Calculated properties

Ag5Zn2F12 (C2/m) by r2SCAN -> distance to the next valence band of its spin 0.00 eV
Co4LiSb4V3 (I-42m, tetragonal) by r2SCAN shifted to the HSE06 gap -> calculated onset above band gap 0.41 eV, onset of direct absorption at 10 per μm 1.88 eV, direct absorption at 589 nm 40 per μm, efficiency of an ideal solar cell 0.5 μm thick by direct absorption 20.3 %
BaN2Pu (P63/mmc, hexagonal) by r2SCAN -> states at the Fermi level per eV per atom of its element (Ba 5d) 0.020, states at the Fermi level per eV per atom of its element (Pu 6d) 0.012, states at the Fermi level per eV per atom of its element (Pu 5f) 0.067, states at the Fermi level per eV per atom of its element (N 2p) 0.010
CaScTiPt2 (I-4m2) by r2SCAN -> reflectance (450 nm) 36 %, reflectance (550 nm) 44 %, reflectance (633 nm) 48 %, reflectance (650 nm) 47 %
BaP2SrZn (Cmc21, orthorhombic) by r2SCAN+rVV10 -> electron density of states mass 0.49 m_e, effective density of conduction states at 300 K 8.7e+18 per cm³, distance to the next conduction band 0.86 eV, hole mass 0.49 m_e, hole density of states mass 0.57 m_e, effective density of valence states at 300 K 1.1e+19 per cm³
GeRhTe (P21/c, monoclinic) by r2SCAN -> hole mass (at 2° from c) 0.18 m_e, hole mass (along b) 0.48 m_e, hole mass (at 2° from the normal to the bc plane) 1.1 m_e
In3LaSe6 (P21/m, monoclinic) by r2SCAN+rVV10 shifted to the HSE06 gap -> refractive index at 589 nm (along b) 3.42, refractive index at 589 nm (at 43° from c) 3.45, refractive index at 589 nm (at 19° from a) 3.55
YMgZn (P63/mmc) by r2SCAN -> field gradient Vzz (Zn) -1.14 ×10²¹ V/m², field gradient's asymmetry (Zn) 0.00, quadrupole coupling size (Zn) 3.35 MHz, highest NQR line (Zn) 1.01 MHz
CsGeB3O7 (Pna21) by r2SCAN -> electrons per atom (filled shells, Cs 5p) 6.0, band centre from the valence band top (filled shells, Cs 5p) -5.54 eV, electrons per atom (filled shells, Ge 4s) 0.6, band centre from the valence band top (filled shells, Ge 4s) -7.88 eV, electrons per atom (filled shells, Ge 4p) 1.0, band centre from the valence band top (filled shells, Ge 4p) -4.53 eV
C10H14ClN3O2 (Cc, monoclinic) by r2SCAN+rVV10 -> electron mass (at 4° from c) 3.3 m_e, electron mass (at 4° from the normal to the bc plane) 5.6 m_e
Ni7SbSi2 (I4/mmm, tetragonal) by r2SCAN -> plasma frequency 4.18 eV, rms Fermi velocity 4.20 ×10⁵ m/s, resistivity times mean free path 12.7 ×10⁻¹⁶ Ω m², lowest plasma frequency 4.14 eV, highest plasma frequency 4.20 eV, resistivity times mean free path along best axis 12.3 ×10⁻¹⁶ Ω m²
Pd5PtAg6 (Immm) by r2SCAN -> mean interband ε2 from 800 to 2500 nm 17
F12NiRh2 (P-1, triclinic) by HSE06 -> calculated band gap 1.98 eV
Cs5Au4Cl (Immm) by r2SCAN -> field gradient Vzz (Cl) -0.35 ×10²¹ V/m², field gradient's asymmetry (Cl) 0.94, quadrupole coupling size (Cl) 0.689 MHz, highest NQR line (Cl) 0.392 MHz
Al2O5Sr2 (Ima2, orthorhombic) by HSE06 -> calculated band gap 4.57 eV
PdPt9Sb2 (P4/mmm, tetragonal) by r2SCAN -> quadrupole coupling size (Sb) 19.5 MHz, highest NQR line (Sb) 5.86 MHz